Simulation summary

H3PO4-mediated hydrolytic cleavage of the Si–Si bond of the silicon model cluster Si(OH)3-SiH3 in water, 3 additional explicit water molecules, 1 M etchant, associative mechanism; LC-ωPBE-D3(BJ)/SMD//B3LYP-D4 (remark: this method missed its lab check); ΔG‡ at 25 °C (maximum rise in G from the reactants or any prior minimum) 114.3 kJ mol⁻¹; per-bond log10 TST rate (rate in s⁻¹) for 1 M etchant at T = 25 °C -7.2
CH3CH* → CH3* + CH* on Si-terminated CoSi2(111); harmonic transition-state theory on RPBE//rev-vdW-DF2; log10(kf/s⁻¹) at 200 °C -7.8; log10(kf/s⁻¹) at 300 °C -4.1; log10(kf/s⁻¹) at 400 °C -1.5; log10 of the reverse rate coefficient in s⁻¹ per surface site at 300 °C, for unit coverages of the reacting species 1.7
Rh(CH3C(O)CHC(CH2)O)* → Rh* + CH3C(O)CHC(CH2)O* on Rh(111); r2SCAN+rVV10//rev-vdW-DF2 (remark: this method puts whole depositions too far uphill; the slab's lower magnetic state isn't used); reaction energy at infinite separation of the adsorbed species 0.37 eV
antipolar Pbca ZrO2 (100) slab in vacuum (6 cation layers), orientation given for a 10.1 × 5.3 × 5.1 Å bulk cell, excess oxygen bound as peroxide, 2 O per 27 Å² cell on each surface; r2SCAN+rVV10 (remark: not checked against measurements; rough); ΔE(S→T) 3.1 eV
bare TiN(100), tetrakis(dimethylamido)hafnium adsorbed on a full inhibitor layer of butanethiol (bound by BuSH → C4H9S* + ½ H2; 5.6 per nm²), 1.78 nm² cell; transition-state theory on optB88-vdW//r2SCAN+rVV10 (remark: not checked against measurements; its electronic state is in doubt; the reference layer relaxed to a lower form; with estimated vibrations); common logarithm of k_des in s⁻¹ for the molecularly adsorbed species leaving intact at 150 °C 11.6
rocksalt-structured AlN with substitutional B at a cation fraction of 16.7%, no applied stress, one SQS realization with cell contents Al40B8N48; r2SCAN meta-GGA (remark: the same calculation in r2SCAN+rVV10 missed its lab check); total energy difference with respect to the wurtzite phase 418.9 meV per formula unit
adatom of H on the Se face on free-standing monolayer MoSSe (Janus 2H); r2SCAN+rVV10 (remark: the same atoms are lower as another defect; such values missed their lab check); (+1/0) defect level above the top of the valence band 0.65 eV; (+1/0) defect level below the bottom of the conduction band 1.02 eV; ε(+1/0) vs. vacuum -5.23 eV; (0/-1) defect level above the top of the valence band 1.55 eV; (0/-1) defect level below the bottom of the conduction band 0.12 eV; ε(0/-1) vs. vacuum -4.33 eV
bare m-HfO2(001) surface, etch step Cl2(g) → Cl (on 1 Hf and 1 O) + Cl (on 2 Hf) (Cl2 breaking its Cl-Cl bond), 1.06 nm² supercell; r2SCAN+rVV10 (remark: not checked against measurements; a barrierless path may exist; a higher saddle may lie on the way; the saddle covers only a later part of the step; the saddle may be that of another motion; the surface is metastable, as it has a lower form); activation energy from the initial state 0.10 eV; TS energy relative to separated reactants -1.52 eV; overall barrier (largest rise from any state to a later one) 0.10 eV
bixbyite In2O3 (space group Ia-3), Ni on In's site, charge 0, spin 1/2, on the In site with 6 O at a mean 2.18 Å, about Ci symmetry, nucleus: O with 1 Ni at 1.96 Å and 3 In at 2.20 to 2.27 Å, 1.96 Å from the atom with the most spin, mean of 2 alike; r2SCAN on HSE06 geometries; oxygen-17 quadrupole coupling constant (QCC) -4.58 MHz; integrated spin magnetization in the atom's Voronoi volume -0.032 electrons
one Na atom on free-standing pristine monolayer h-BN, at 2% biaxial tension; r2SCAN+rVV10 (remark: not checked against measurements); penetration barrier through the sheet from the landing site 9.12 eV
the Ru vacancy on hcp Ru(10-11), in a larger cell of 144 sites, ideal cut, lowest-energy termination; r2SCAN meta-GGA (remark: this method missed its lab check on pure metals' adatoms; may include the magnetism of the slab's underside; uses lower magnetic states in which it wasn't relaxed); Em∥, migration barrier in the [010] direction 1.11 eV; Em (⊥ [010]) 1.47 eV
(111) face of bare copper, ordered monolayer of the amine C10H6F17N (R-NH2 → RNH2*, R = 1H,1H,2H,2H-perfluorodecyl), packing density 2.6 molecules/nm², 1 per supercell; rev-vdW-DF2 (remark: this kind of calculation missed its lab check; such changes were mostly too negative); work function change upon coating -1.02 eV
a-InGaZnO4 (cooling rate 270 K/ps), Zn atom (bonded to 4 O; 3.36 Å from the defect) at an O vacancy holding two H (charge 0; as two H on metals; the missing O was bonded to 1 In, 1 Ga and 2 Zn; nearest metals Ga at 1.9 Å, Zn at 2.1 Å, Zn at 3.1 Å, In at 3.3 Å and In at 3.4 Å); HSE06 on r2SCAN geometries (remark: such values missed their lab check; a learned potential made the glass; includes a lasting rearrangement of the glass); ⁶⁷Zn quadrupolar coupling constant C_Q 25.3 MHz
an isolated pair of neutral In and La atoms, lowest electronic state found, positive if the La end is positive; scalar-relativistic r2SCAN; dipole moment at a separation of 1.4 Å 6.67 D; dipole moment at a separation of 1.5 Å 7.07 D; dipole moment at a separation of 1.6 Å 7.22 D; dipole moment at a separation of 1.8 Å 7.05 D; dipole moment at a separation of 2 Å 6.81 D; dipole moment at a separation of 2.2 Å 6.63 D
R3m InGaZnO4 with 25% of the Zn atoms replaced by Y (3.1×10²¹ cm⁻³), ordered uncharged dopants in a crystal with separate gallium and zinc layers, r2SCAN-optimized lattice of the undoped material, spin-orbit effects ignored; TASK on r2SCAN geometries (remark: not checked against measurements); penetration of the Fermi level into the conduction band 1.871 eV
gaseous CCl3O, name: trichloromethoxy radical; ωB97M-V//ωB97X-D3(BJ); O 2p contribution to the orbital occupied by the extra electron at the optimized anion geometry 53 %; Cl 3p contribution to the orbital occupied by the extra electron at the optimized anion geometry 46 %; rms radius of the anion orbital holding the extra electron after geometry relaxation 1.8 Å